Simulation summary

Np2OF8 (Immm) by r²SCAN+rVV10 -> electron DOS effective mass 23 m0, CB effective density of states at 300 K 2.8e+21 per cm³, energy offset of the next same-spin conduction band 0.00 eV, effective hole mass 15 m0, hole density-of-states effective mass 18 m0, effective density of states at the valence band edge at 300 K 2e+21 per cm³
monoclinic H₂BOF₃ (P2₁/c, no. 14) by r²SCAN+rVV10 -> electron DOS effective mass 0.62 m0, CB effective density of states at 300 K 1.2e+19 per cm³, energy of the next conduction band above the lowest one 2.18 eV, effective hole mass 15 m0, hole density-of-states effective mass 16 m0, effective density of states at the valence band edge at 300 K 1.7e+21 per cm³
monoclinic AgZnPdF₆ (C2/c, no. 15) by DFT-r2SCAN -> electron DOS effective mass 5.9 m0, CB effective density of states at 300 K 3.6e+20 per cm³, energy offset of the next same-spin conduction band 0.00 eV, effective hole mass 4.0 m0, hole density-of-states effective mass 3.9 m0, effective density of states at the valence band edge at 300 K 2e+20 per cm³
CsKFe2S4 (C2) by r²SCAN+rVV10 -> electron DOS effective mass 4.7 m0, CB effective density of states at 300 K 2.6e+20 per cm³, energy offset of the next same-spin conduction band 0.05 eV, opposite-spin CB edge relative to the overall CB minimum 0.01 eV, effective hole mass 1.3 m0, hole density-of-states effective mass 1.4 m0
rhombohedral NaAuI₂ (R-3m, no. 166) by r²SCAN+rVV10 -> electron DOS effective mass 0.49 m0, CB effective density of states at 300 K 8.6e+18 per cm³, energy of the next conduction band above the lowest one 2.67 eV, effective hole mass 1.5 m0, hole density-of-states effective mass 3.5 m0, effective density of states at the valence band edge at 300 K 1.6e+20 per cm³
trigonal SrV₂SiO₈ (P-3, no. 147) by DFT-r2SCAN -> electron DOS effective mass 18 m0, CB effective density of states at 300 K 2e+21 per cm³, energy of the next conduction band above the lowest one 0.00 eV, effective hole mass 2.5 m0, hole density-of-states effective mass 3.3 m0, effective density of states at the valence band edge at 300 K 1.5e+20 per cm³
tetragonal AuHfF₆ (I4/mmm, no. 139) by DFT-r2SCAN -> electron DOS effective mass 1.0 m0, CB effective density of states at 300 K 2.6e+19 per cm³, energy offset of the next same-spin conduction band 3.40 eV, opposite-spin CB edge relative to the overall CB minimum 3.17 eV, effective hole mass 1.4 m0, hole density-of-states effective mass 4.3 m0
monoclinic Sr₂V(PO₄)₃ (C2/c, no. 15) by DFT-r2SCAN -> electron DOS effective mass 9.8 m0, CB effective density of states at 300 K 7.7e+20 per cm³, energy of the next conduction band above the lowest one 0.00 eV, effective hole mass 6.6 m0, hole density-of-states effective mass 9.2 m0, effective density of states at the valence band edge at 300 K 7.1e+20 per cm³